α-cristobalite SiO2(101) with 4.9 single silanols per nm², C atom (in C10H25HfN2O; bonded to 3 H and C; one of 5 alike) of the adsorbed product of the step O-Hf(NEtMe)3* + tBuOH → O-Hf(NEtMe)2(OtBu)* + HNEtMe (earlier: Hf(NEtMe)4 binds at O-H and loses NEtMe as HNEtMe), coverage 0.61 per nm²
functional: r2SCAN ΔSCF on r2SCAN+rVV10 geometries
remark: not checked against measurements; the product may have lower forms
core-level C 1s binding-energy shift (relative to C bonded to 3 H and C in gaseous tBuOH): -0.45 eV
initial-state part of the C 1s shift (relative to C bonded to 3 H and C in gaseous tBuOH): 0.36 eV
final-state (screening) part of the C 1s shift (relative to C bonded to 3 H and C in gaseous tBuOH): -0.81 eV